Randomly placed Sb atoms on Rh sites in Rh in Fm-3m (12.0 per 100 lattice sites) was studied in GGA-PBEsol, where its density equals 12.3 g/cm³ and its volume change from the perfect crystal with as many sites (uncertain by 0.5 points or more) equals 5.6 %.
Within rev-vdW-DF2, solid Mn(hfac)2(H2O)2 (molecular solid, space group C2/c, 2 f.u. per primitive cell, ordered approximation to the disordered crystal) is found to have a density of 2.030 g/cm³ and a lattice constant along the unique axis of 8.003 Å.
Randomly placed Cl atoms on Ni sites in Ni2Al3 in P-3m1 (6.0 per 100 lattice sites, or 15% of the Ni sites) was studied in GGA-PBEsol (remark: the lattice partly rebuilt itself on relaxing), where its density equals 4.43 g/cm³ and its volume change from the perfect crystal with as many sites (uncertain by 0.5 points or more) equals 6.5 %.
Within GGA-PBEsol, a random distribution of Re on the Ta sublattice of Ta in Im-3m, #229 (3.0 for every 100 atomic sites of the perfect crystal) is found to have a density of 17.3 g/cm³ and a volume change from the perfect crystal with as many sites (uncertain by 0.5 points or more) of -0.6 %.